First-principles data

Crystal, Symmetry, Case, Functional, Volume [Å³ per atom]
Pb3SiO, No. 221, -, SCAN+rVV10, 24.0
Ti3Pd5, No. 123, at 20 GPa, HSE, 14.0
Mg2Sc3GaO8, No. 166, -, r²SCAN, 11.6
Al6AsP5, No. 8, -2% uniaxial strain along [001], r²SCAN, 20.6
Y3Ga3Zn2N2, No. 166, -, r²SCAN, 19.2
AcCd2BiO6, No. 146, -2.4% biaxial strain in the (0001) plane, MACE-MPA-0 (machine-learned potential), 15.6
C2N4O4Te3, No. 15, -, HSE06+D3, 18.9
LaYAg3Zn, No. 8, +1% biaxial strain in the (100) plane, r²SCAN, 22.7